Task: estimate the LDA result for trigonal Mg2LaAs2 in P-3m1.
Answer: volume 23.0 Å³ per atom

Task: estimate the optB86b-vdW result for kesterite Cu2ZnSnS4 (remark: doubtful: the gap is so narrow that the bands may be crossed or inverted).
Answer: calculated smallest direct gap 0.103 eV